DFT results

Within hybrid DFT (HSE06), antiperovskite Sc3InN in Pm-3m (-1% uniaxial strain along [111]) is found to have a near-Fermi-level density of states (DOS, window half-width ≈ 0.2 eV) of 0.399 states/eV per atom, an energy difference ΔE with respect to the unstrained lattice of 1.249 meV atom⁻¹ and a stress along the uniaxial loading direction (positive for tension) of -2.301 GPa.